Computed values

crystal & symmetry & functional & formation energy from the elements [eV atom⁻¹] \\
\hline
monoclinic TaVS₄ & C2/m & HSE06+D3(BJ) & -1.23 \\